DFT results

According to r²SCAN, substitutional P on the O site in zinc oxide (total magnetic moment 1 μB for q = 0 and 0 μB for q = -1) (remark: this method missed its lab check) has an E(-/0) - E_VBM of 0.99 eV and an E_CBM - E(-/0) of 0.27 eV. When ZnO (P63mc) is measured, the defect level above the valence band is 130 meV, or 0.13 eV (for P, acceptor, O site) and the defect level above the valence band is 127 meV (for P, acceptor, photoluminescence).
According to r²SCAN, substitutional Cl on the As site in gallium arsenide (total magnetic moment 1 μB for q = +1 and 0 μB for q = 0) (remark: one charge is never the lowest (negative U); from an extrapolated curve; such values missed their lab check) has a relaxation energy in charge state +1, from the equilibrium geometry of charge state 0 of 1.11 eV and a relaxation energy in charge state 0, from the equilibrium geometry of charge state +1 of 0.58 eV.
According to HSE, the Ti vacancy in anatase titanium dioxide (spin magnetic moments of 1 and 0 μB in charge states -1 and -2, respectively, metastable in charge state -2) (remark: one charge is never the lowest (negative U); the host also self-traps holes; such energies were too low in their lab check) has a vertical emission energy for radiative hole capture at charge state -2 of 0.79 eV.
At the r²SCAN level, an In atom (bonded to 6 O; 2.52 Å from the defect) at interstitial H (charge +1; as a hydroxyl; nearest metals Ga at 2.3 Å, In at 2.5 Å, In at 2.5 Å, Ga at 2.6 Å and Ga at 2.8 Å) in amorphous InGaZnO_x (In/Ga/Zn molar ratio 1/4/1) (remark: not checked against measurements; a learned potential made the glass; without the cell's charged background, about 0.2 eV higher per unit of positive charge; with the core hole its sign may differ) shows an In 1s XPS binding energy shift (initial-state approximation) referenced to the mean of all In sites in the defect-free film of 0.16 eV and an In 1s binding energy shift in the initial-state approximation, relative to the same atom without the defect of 0.23 eV.
According to r²SCAN, a Sn interstitial defect in hexagonal germanium dioxide (lowest-energy state along the hop path) (remark: depends on the cell's size; a rival form or path lies close; not checked against measurements) has a P_min (q = +4, E_F at VBM), lowest principal value of the elastic dipole tensor P_ij (P > 0 for expansion) of -8.6 eV, an intermediate principal value of the elastic dipole tensor (positive = expansive) for charge state +4, Fermi level at the VBM of -3.7 eV and a maximum principal elastic dipole, charge +4, E_F − E_VBM = 0 (positive for expansion) of 1.3 eV.
At the rev-vdW-DF2//r2SCAN+rVV10 level, the reaction O-H* + InMe2(dmp) → O-InMe(dmp)* + CH4 (first ligand exchange; dmp = 3-dimethylaminopropyl) on hydroxylated α-Al2O3(0001), with 15.3 bridging OH per nm² (1.37 nm² cell) (remark: r2SCAN+rVV10 missed its lab check on barriers) shows an E_a (from the adsorbed state) of 0.99 eV, a ΔE‡ relative to separated reactants of 0.07 eV, a back-reaction barrier from the surface-bound products of 1.46 eV and an overall kinetic barrier (largest E_later − E_earlier over all pairs of states, counting desorption) of 0.99 eV.
According to HSE06-D3(BJ)//r2SCAN+rVV10, the reaction Sn(tfac)* + F* + Htfac(g) → Sn(tfac)2* + HF(g) (tfac = trifluoroacetylacetonate) at a top Sn atom (originally bonded to 6 F) on SnF4(001) (1.65 nm² cell) (remark: not checked against measurements) has a reaction energy of ligand uptake of 0.28 eV.
According to RPBE ΔSCF on r2SCAN+rVV10 geometries, a C atom (bonded to 3 H and Si; one of 3 alike) of intact adsorbed SiMe3(NMe2) on Ir(111)-(2×2)-O (θ = 1/4, fcc sites) (0.98 nm⁻² coverage) (remark: not checked against measurements; at best metastable, as a reacted form is lower) has a core-level C 1s binding-energy shift (relative to C bonded to 3 H and Si in gaseous SiMe3(NMe2), after adding the adsorbate-free surface's work function) of -0.25 eV.
At the rev-vdW-DF2 level, the band of the bend of SiH bonded to three Si (8 modes per cell) at the reacting site after the step Si-H* + Ru(EtCp)(dmpd) → Si-Ru(EtCp)* + Hdmpd (dmpd = 2,4-dimethylpentadienyl) on H-passivated Si(100)-2×1 surface made up of H–Si–Si–H dimers (cell covering 1.2 square nanometres) (remark: the product may have lower forms) shows an intensity-weighted average harmonic wavenumber of 598 cm⁻¹.
At the r2SCAN+rVV10 level, one Xe atom on free-standing monolayer h-BN with a 13-atom hole (the three rings about one B) whose 9 rim atoms each carry one H (at the penetration transition state) shows a distortion energy of the sheet of 0.01 eV and a total magnetic moment μ_tot (spin contribution) of 0.00 μ_B.
According to harmonic transition-state theory on rev-vdW-DF2, the transfer of one hydrogen atom from CH3CH(CH3)OH* to the surface, leaving CH3CH(CH2)OH*, on Rh(111) initially covered with 1.9 Cp rings/nm² (1.57 nm² of surface per periodic cell) (remark: this method missed its lab check on clean surfaces' barriers; may be too fast, as any rise to the separated fragments isn't counted) has a lg(k_fwd/s⁻¹) at 200 °C of 6.3, a lg(k_fwd/s⁻¹) at 300 °C of 7.4 and a lg(k_fwd/s⁻¹) at 400 °C of 8.1.
According to RPBE//r2SCAN+rVV10, the removal of one surface atom as SiCl4(g) on a-SiO2 with free OH groups (restructured, HCl uptake of 4.1 molecules nm⁻²) (simulation cell with a 1.45 nm² cross-section parallel to the surface) (remark: not checked against measurements; a rebuilt layer, which a real surface needn't reach; an upper bound; one patch of a glass that a learned potential made) has an E_removal (easiest site found, any ligands from the surface) of 0.20 eV.
According to rev-vdW-DF2, the saddle-point configuration for an inward B hop at the (Al,Ru)-terminated RuAl(110) surface (1.3 B/nm², most stable subsurface site at depth ≤ 2.15 Å ↔ most stable site at depth 2.15–4.3 Å) has a vertical offset of B above the highest atoms of the clean substrate of -2.77 angstrom, a B–Ru NN distance of 1.89 angstrom, a B–Al NN distance of 1.97 angstrom and an atoms-in-molecules (AIM) charge of boron of -0.49 e.
According to HSE06 on r2SCAN geometries, an In atom (bonded to 6 O; 2.61 Å from the defect) at two interstitial H from a split H2 (charge 0; as one H on metal and a hydroxyl; the metals nearest to either H are Zn at 1.7 Å, Zn at 2.0 Å, In at 2.5 Å, In at 2.6 Å and In at 2.6 Å) in amorphous In-Ga-Zn oxide (In:Ga:Zn = 5:1:3) (remark: such values missed their lab check, which had only other elements; a learned potential made the glass; the sign means little, as η is near 1) has a C_Q (e²qQ/h) of ¹¹⁵In of 171 MHz.
According to HISS, interstitial H near the interface of HfO2 on Ge(001) (2.3 Å into the Ge from interface 2, the lower (001) face of Ge against HfO2, bonded to 2 Ge at charge +1, bonded to 1 Ge at charge -1) (remark: one site in one model; shallow levels aren't counted; its depth differs with its charge) has a single stable charge state over the full range of E_F in the Ge gap of -1 e.
At the GGA-PBEsol level, substitutional Mn on the In site in indium arsenide (charge state -1, 5 unpaired electrons) (remark: the host's gap nearly or wholly closes in this functional) shows a force constant k of the Mn–As stretch (4 nearest As atoms) of 4.5 eV/Å².
At the PW6B95-D3(BJ)//ωB97X-D3(BJ) level, the post-reaction complex of the ligand exchange RuOF4 + Al(CH3)2Cl → RuOClF3 + Al(CH3)2F in the gas phase (singlet spin state) (remark: not checked against measurements) shows a 298 K enthalpy referenced to the isolated reactants of -165.6 kJ/mol.
At the PBEsol + non-self-consistent spin-orbit coupling on rescaled r2SCAN geometries level, a free-standing (001) nanofilm (thickness 0.57 nm) of tantalum phosphide (No. 109) (non-symmetric slab, 4 layers of atoms, tantalum-terminated upper face decorated with ordered fluorine adatoms at an areal density of 9 nm⁻²) shows a N(E_F) per atom of the conductor of 0.601 states/(eV atom).
According to r²SCAN, Si on Hf's site near the interface of Hf0.5Zr0.5O2/SiO2 on Si(001) (0.8 Å into the amorphous SiO2 from interface 2, the first interface of SiO2 with Hf0.5Zr0.5O2, at a site bonded to 5 O) (remark: one site in one model; includes a wider rearrangement of the stack; not converged with the cell's size; the same calculation in HSE06 missed its lab check) has an effective correlation energy U for defect charge q = -1 of -1.34 eV.
According to r²SCAN, Sn on Te's site in ZnTe (F-43m) (charge -2) has a Sn–Zn interatomic distance (4 closest Zn neighbours) of 2.51 angstrom and a force constant k of the Sn–Zn stretch (4 nearest Zn atoms) of 7.1 eV/Å².
At the HSE06 + transition-state theory with r2SCAN prefactors level, interstitial H in loosely packed, low-density amorphous InGaZnO4 (5.53 g/cm³) (168-atom cell, configuration 8) (remark: a learned potential made the glass; the activation energy is too high, to judge by measurements) shows a base-10 logarithm of the defect diffusivity in cm²/s at 100 °C, Fermi energy at the conduction band edge, with trapping at charge -1 of -18.8, a base-10 logarithm of the defect diffusivity in cm²/s at 200 °C, Fermi energy at the conduction band edge, with trapping at charge -1 of -15.0, a base-10 logarithm of the defect diffusivity in cm²/s at 300 °C, Fermi energy at the conduction band edge, with trapping at charge -1 of -12.6 and a base-10 logarithm of the defect diffusivity in cm²/s at 400 °C, Fermi energy at the conduction band edge, with trapping at charge -1 of -10.9.
According to r²SCAN, a solute Al atom at the coincidence boundary between the (0001) faces of Ru and Ti (area per solute 1.01 nm², surface cell ratio 16:13, relative rotation 13.9°, residual Ti strain 2.2% / 2.2%) (remark: not checked against measurements; an idealized interface, with no sites tried inside the Ti; the conductor would break within itself first) has a surface segregation energy of the solute at the Ti fracture surface relative to a substitutional site in bulk Ru (negative = favorable) of 0.77 eV.
At the PBEsol on HSE06 geometries level, the Zn-C pair (Zn_Al–C_N) in aluminum nitride (charge -1, spin 1/2, about C3v symmetry, nucleus: C with 3 Al at 1.91 Å and 1 Zn at 2.12 Å, part of the defect and with the most spin) shows a carbon-13 contact hyperfine coupling of 28.2 MHz, a b(¹³C) (where A∥ = a + 2b) of 45.1 MHz and a site spin magnetisation (Voronoi-cell integration) of 0.517 electrons.
At the r2SCAN with a full core hole level, an O atom (neighbours Ga at 1.85 Å (which has 4 O), Zn at 2.02 Å (4 O), Zn at 2.03 Å (4 O), Zn at 2.20 Å (4 O); 2.89 Å from the defect) at an O vacancy (charge 0; the missing O was bonded to 2 Ga and 1 Zn; nearest metals Ga at 1.5 Å, Ga at 1.6 Å, Zn at 2.0 Å, Zn at 2.7 Å and Zn at 3.6 Å) in gallium zinc oxide (amorphous, 1 Ga per 2 Zn) (1 eV broadening, energies calibrated against the measured ZnO peak) (remark: such values missed their lab check; a learned potential made the glass) shows a photon energy at which the O K-edge absorption cross section first reaches 0.25 Mb of 531.97 eV, an O K-edge absorption centroid position in the 528–548 eV window of 538.68 eV, a X-ray absorption peak energy E_p (O K edge, 1st of 3 peaks) of 534.1 eV, an absorption peak position E_peak at the O K edge (peak 2 of 3) of 537.2 eV and an O K-edge XANES peak position (peak 3 of 3) of 543.5 eV.
According to GGA-PBEsol, a 6-atom Nb cluster on the β-Si3N4(10-10) surface with NH2 and NH groups at 4.5 and 4.5 per nm², respectively (putative global minimum, unreacted with the surface) (remark: the same calculation in r2SCAN+rVV10 missed its lab check; rests on an intact structure that is metastable against reacting with the surface; the program warned about an electronic state) has a cluster binding energy per atom with respect to atoms in vacuum (> 0 if bound) of 5.30 eV.
According to HSE06 (partly with r2SCAN force constants) + T-matrix and Boltzmann transport, interstitial B in wurtzite GaN (P63mc) (charge +1, no free-carrier scattering, 1e20 defects/cm³, averaged over directions) (remark: the same calculation in r2SCAN missed its lab check on dopants that give free carriers; the defect's scattering is probably a little low) has a κ_L (300 K, massless defect, IFC perturbation only) of 130 W m-1 K-1.
At the HSE06 ΔSCF level, an O atom (bonded to 3 Hf at 2.06 to 2.12 Å; 2.8 Å from the defect's centre; 2.4 Å into the amorphous HfO2 from the SiO2/HfO2 interface nearest the channel's upper face) at an O vacancy (charge +2; 2.9 Å into the amorphous HfO2 from the SiO2/HfO2 interface nearest the channel's upper face) in a stack of HfO2/SiO2/(110) Si heterostructure (remark: atoms' shifts narrowly missed their lab check; one small model of the interface; atoms move off their sites; the defect has rebonded away from its first site) shows a ΔBE (O 1s, same atom, with defect minus without) of 1.32 eV.
According to HSE06 on r2SCAN+rVV10 geometries, monoclinic (P21/c) HfO2 with N on 3.12% of the anion sites and compensating vacancies on 1.56% of the O sites (clamped to the polar phase's (111) plane at -2% biaxial strain, in its own lowest orientation, Hf32O61N2 cell) (remark: not checked against measurements; the monoclinic phase is strongly distorted) has a highest occupied level relative to that of the polar Pca2_1 film, aligned at the anions of 0.19 eV and a ΔE_C relative to the polar Pca21 film (aligned at the anions) of 0.16 eV.
According to r2SCAN+rVV10, a polar Pca2_1 Hf0.5Zr0.5O2(001) slab between the Ti faces of two TiN(111) electrodes shorted together (8 cation planes thick, ordered alloy, rock-salt TiN strained to fit the film, single domain, polarization counted from cubic fluorite, with Si in place of all the outermost cations at its top interface, polarized toward the top interface) (remark: not checked against measurements; an interface reacted; the reference film became distorted at an interface) has a Δ(E_CBM − E_F) at the top interface relative to the stoichiometric termination of 0.01 eV.
At the r²SCAN level, a Zn atom (bonded to 3 O and 1 H; to 4 O without the defect; 1.67 Å from the defect) at interstitial H (charge -1; as H on metal; nearest metals Zn at 1.6 Å, Zn at 1.7 Å, Zn at 2.8 Å, Ga at 3.0 Å and Zn at 3.1 Å) in gallium zinc oxide (amorphous, 2 Ga per 1 Zn) (remark: not checked against measurements; a learned potential made the glass; usually not the lowest form at this charge; without the cell's charged background, about 0.2 eV higher per unit of positive charge; with the core hole its sign may differ) shows a Zn 1s XPS binding energy shift (initial-state approximation) referenced to the mean of all Zn sites in the defect-free film of 0.61 eV and a Zn 1s binding energy shift in the initial-state approximation, relative to the same atom without the defect of 0.03 eV.
According to r²SCAN, Ir diffusion along the (10-12)[1-210] symmetric tilt grain boundary in hcp Ru (remark: this method missed its lab check) has a Q = E_f + E_m along [1-210] (E_f = 0 if no defect must form) of 3.81 eV, a Q = E_f + E_m along [10-1-1] (E_f = 0 if no defect must form) of 4.25 eV, an activation energy in the easiest direction minus the bulk value of -1.59 eV and a Q_gb,min − Q_bulk + E_seg of -1.55 eV.
At the HSE level, missing O atom near the interface of amorphous Y2O3 with amorphous SiO2 (layer: amorphous Y2O3, distance from interface 1: 2.7 Å, bonded atoms: 4 Y) (remark: one site in one model; a nearby site is lower; a lower state of another sort isn't counted; this method missed its lab check) shows an effective correlation energy U for defect charge q = 0 of 0.83 eV.